Simulation summary

Calculations on Nb2CoAl3 (R-3m) with SevenNet-l3i5 (machine-learned potential) yield an E_f of -0.47 eV/atom.
With HSE06 hybrid DFT, we obtain for TlAlW2O8 (P-3m1, No. 164) a strong optical absorption onset E_onset at 10 μm⁻¹ of 6.408 eV, a reflectivity R(λ = 589 nm) of 8.398 %, a refractive index n (λ = 589 nm) of 1.816, an extinction coefficient at 589 nm of 0.000 and a refractive index n (λ = 193 nm) of 2.820.